Formula & Symmetry & Theory & Reflectance at 450 nm [%] & Reflectance at 550 nm [%] & Reflectance at 633 nm [%] & Reflectance at 650 nm [%] \\
\hline
Ag$_{6}$RhF$_{8}$ & R$\bar{3}$m & r2SCAN & 13 & 12 & 12 & 12 \\
Nb2Co2Al & P4/mbm & r2SCAN & 60 & 59 & 60 & 60 \\
La$_{2}$InSn$_{9}$ & P4/mmm & r2SCAN & 74 & 78 & 78 & 78 \\
BaPtAl$_{3}$ & I4mm & r2SCAN & 49 & 61 & 67 & 67 \\
SrIn$_{4}$ & I4/mmm & r2SCAN & 69 & 60 & 59 & 59 \\
Y5AgZn2 & I4/mcm & r2SCAN & 48 & 60 & 65 & 66 \\
Sc4Pt5In & P4/mmm & r2SCAN & 27 & 53 & 61 & 62 \\
Pd6Ga2Sb & P-62m & r2SCAN & 54 & 57 & 54 & 54 \\